- orthorhombic Cr$_{2}$B: MN12-L (remark: doubtful: the average over energy may be far from the value at the Fermi level itself, and can even change the other way) electronic density of states near the Fermi level (within about 0.4 eV) 0.695 states/eV per atom
- Co$_{4}$NbTi$_{2}$Ge$_{4}$ (Immm): DFT-PBEsol electronic density of states near the Fermi level (within about 0.4 eV) 0.751 states/eV per atom
- ZrPt$_{3}$TeSe$_{7}$ (P3m1), 1 GPa: DFT (LDA) electronic density of states near the Fermi level (within about 0.4 eV) 0.307 states/eV per atom
- Co$_{2}$Nb (P6$_{3}$/mmc), uniaxial strain ∥ [0001]: -1.5%, transverse dimensions constant: HISS electronic density of states near the Fermi level (within about 0.4 eV) 0.373 states/eV per atom, spin polarization ratio near the Fermi energy 8.75 %, highest spin magnetic moment among all atomic sites 2.093 μB
- RuCo$_{3}$Ni$_{2}$Si$_{4}$ (P2/m): OFR2 electronic density of states near the Fermi level (within about 0.4 eV) 0.651 states/eV per atom
- TaHfZr$_{2}$C$_{2}$N$_{2}$ (C2/m), in the Ti$_{2}$HfTaC$_{2}$N$_{2}$ lattice: DFT-HSE06 electronic density of states near the Fermi level (within about 0.4 eV) 0.215 states/eV per atom
- Ru$_{7}$NiV$_{2}$Si$_{6}$ (Fmm2), under biaxial strain of -2.25% in the (001) plane: DFT-r2SCAN electronic density of states near the Fermi level (within about 0.4 eV) 0.494 states/eV per atom, strain energy 19.00 meV atom⁻¹, average of the two in-plane principal stresses (tension taken as positive) -10.23 GPa
- TiPt (R$\bar{3}$m): DFT-r2SCAN electronic density of states near the Fermi level (within about 0.4 eV) 1.171 states/eV per atom, energy relative to the P213 phase 256.3 meV atom⁻¹
- Pt$_{4}$S$_{3}$Se$_{3}$Te$_{2}$ (Cm), [100], [010] shear strain component = +5.4%: r²SCAN+D3(BJ) electronic density of states near the Fermi level (within about 0.4 eV) 0.289 states/eV per atom, strain energy 8.470 meV atom⁻¹, τ 2.303 GPa
- Ni$_{7}$LuO$_{12}$ (Im$\bar{3}$): N12 electronic density of states near the Fermi level (within about 0.4 eV) 0.664 states/eV per atom, spin polarization ratio near the Fermi energy -11.83 %, highest spin magnetic moment among all atomic sites 0.216 μB
- Al$_{7}$MgCaSr (P$\bar{4}$m2), 6 GPa: DFT-r2SCAN electronic density of states near the Fermi level (within about 0.4 eV) 0.220 states/eV per atom
- Ti6C3N2 (C2/m), -2% biaxial strain in the (010) plane: optPBE-vdW electronic density of states near the Fermi level (within about 0.4 eV) 0.363 states/eV per atom, strain energy 13.53 meV atom⁻¹, average of the two in-plane principal stresses (tension taken as positive) -10.04 GPa
- Ir2Rh4Al3Ga3 (Pmmm), +1.6% uniaxial strain along [100]: DFT-HSE06 (remark: doubtful: the average over energy may be far from the value at the Fermi level itself, and can even change the other way) electronic density of states near the Fermi level (within about 0.4 eV) 0.237 states/eV per atom
- Ni$_{6}$HfGe$_{6}$ (P6/mmm), under biaxial strain of +1.5% in the (0001) plane, other dimensions fixed: PBEsol+SOC electronic density of states near the Fermi level (within about 0.4 eV) 0.595 states/eV per atom
- Fe$_{4}$Mo$_{3}$NbTi$_{4}$ (P2/m): DFT-r2SCAN electronic density of states near the Fermi level (within about 0.4 eV) 0.964 states/eV per atom
- InPd$_{6}$Cr (P4/mmm), +1.5% uniaxial strain parallel to [100]: GAM electronic density of states near the Fermi level (within about 0.4 eV) 0.892 states/eV per atom, highest spin magnetic moment among all atomic sites 3.295 μB